Calculated properties

r2SCAN gives Al9Fe3Si (No. 194) a Θ_CW of 276 K.
r2SCAN predicts that Fe8Ba8O21 (No. 1) has a Θ_CW of -794 K.
r2SCAN predicts that MnCaN3 (No. 63) has a Θ_CW of 50 K.
r2SCAN predicts that HfTi3Mn4 (P4/mmm) has a Θ_CW of 168 K, a spin-wave stiffness constant D of 1220 meV Å² and a micromagnetic exchange stiffness of 26 pJ/m.
r2SCAN predicts that GaRuCr (No. 107) has a Θ_CW of -1060 K.
r2SCAN predicts that Sc6ZrIn (P4/mmm) (remark: The state that began with all its spins parallel has moments of quite other sizes, and lies 3.2 meV per spin above this order in r2SCAN, which is far less than in the model. So its spins don't follow the model, and none of these values can be relied on) has a Θ_CW of 110 K.
r2SCAN predicts that Ti2PtAgAl2 (P-6m2) has a Θ_CW of 231 K.
r2SCAN predicts that CuIrCoTa (No. 216) has a Θ_CW of -191 K and a speed of the fastest magnons of 61 km/s.
r2SCAN gives SnPdRhNi (No. 119) a Θ_CW of 49 K.
r2SCAN gives Ti2Mn2BaO7 (No. 44) a Θ_CW of -421 K.
r2SCAN gives AlTi3 (No. 59) a Θ_CW of 71 K.
r2SCAN gives Sc4RuGa (P4/mmm) a Θ_CW of 164 K and a speed of the fastest magnons of 56 km/s.
r2SCAN gives Mn3TlI8 (No. 166) a Θ_CW of 5.6 K.
r2SCAN gives AlTi2Te4 (C2/m) a Θ_CW of 236 K.
r2SCAN predicts that Cr2Ti3Ge3 (No. 193) has a Θ_CW of -449 K.
r2SCAN gives FeSc3 (No. 63) a Θ_CW of 116 K, a spin-wave bandwidth of 309 meV and a speed of the fastest magnons of 80 km/s.
r2SCAN gives RuFeZrHf (No. 216) a Θ_CW of 20 K.
r2SCAN gives SnZrY (No. 129) a Θ_CW of 3.9 K.
r2SCAN+U predicts that EuSi (No. 63) has a Θ_CW of 92 K.
r2SCAN gives Mn3GeO4 (No. 31) a Θ_CW of -986 K.
r2SCAN predicts that CrMn2Ge (No. 225) has a Θ_CW of -1810 K.
r2SCAN predicts that TiMnGe (P-62m) has a Θ_CW of 643 K.
r2SCAN gives FeCrNb2 (No. 225) a Θ_CW of -44 K.
In the lab, IrSr2O4 (I41/acd) shows a Curie-Weiss temperature of 236 K (single crystal, magnetization). r2SCAN predicts that Ruddlesden-Popper IrSr2O4 has a Θ_CW of 313 K.